At the vdW-DF3-opt1 level, Sn substituting for W in WRh3 in P63/mmc (16.7% Sn) shows a D(E) averaged from about 0.4 eV below to about 0.4 eV above EF of 0.717 states/eV per atom.